We ran LDA on ordered GeSe0.5Te0.5 in Pmc21 and found that its m_h* (harmonic average over directions) is 0.423 m_0.
When Rb2HgGeSe4 in I-42m is calculated with r2SCAN, the m_h* (harmonic average over directions) is 0.766 m_0.
When CuSr2AsO in P21/m is calculated with r2SCAN, the m_h* (harmonic average over directions) is 0.320 m_0, the G_H is 39.55 GPa, the E_Hill is 98.20 GPa, the ν (Hill average) is 0.242, the aggregate compressional wave velocity V_P is 4.741 km s⁻¹ and the transverse elastic wave velocity in the polycrystal is 2.767 km s⁻¹.
We ran r2SCAN on Sn2Pb2SeTe3 in C2/m (remark: doubtful) and found that its m_h* (harmonic average over directions) is 0.083 m_0.
We ran PBEsol on GaBAl3N5 in Cm (remark: doubtful) and found that its m_h* (harmonic average over directions) is 0.869 m_0.
We ran HISS on Sr2SnS3 in C2/c (remark: doubtful) and found that its m_h* (harmonic average over directions) is 0.454 m_0.
We ran r2SCAN on Be3Li6Si2Ge in Imm2 and found that its m_h* (harmonic average over directions) is 0.116 m_0, its G_H is 62.42 GPa, its E_Hill is 141.5 GPa, its highest Γ-point phonon frequency of the simulation cell is 509.5 cm-1, its energy of mixing ΔE_mix (reference states: Li2BeSi and Li2BeGe, both in space group F-43m) is -0.057 meV per atom and its ν (Hill average) is 0.134.
When InCs3Br4 in I4/mmm is calculated with PBEsol, the m_h* (harmonic average over directions) is 0.605 m_0, the G_H is 5.71 GPa, the E_Hill is 15.09 GPa, the elastic stiffness c11 is 32.95 GPa, the elastic stiffness c12 is 4.36 GPa and the elastic stiffness c13 is 5.03 GPa.
When Ag2AlBO4 in I-4 is calculated with r2SCAN+rVV10 (remark: doubtful), the m_h* (harmonic average over directions) is 3.346 m_0.
When K2TiBr4I2 in C2/m is calculated with PBEsol, the m_h* (harmonic average over directions) is 1.044 m_0, the G_H is 3.44 GPa, the E_Hill is 9.37 GPa, the ν (Hill average) is 0.364 and the aggregate compressional wave velocity V_P is 2.031 km s⁻¹.
When TiTeSe4O12 in P-1 is calculated with r2SCAN (remark: doubtful), the m_h* (harmonic average over directions) is 1.488 m_0.
When InAl3PSb3 in Pm is calculated with r2SCAN (remark: doubtful: the gap is so narrow that the bands may be inverted), the m_h* (harmonic average over directions) is 0.199 m_0.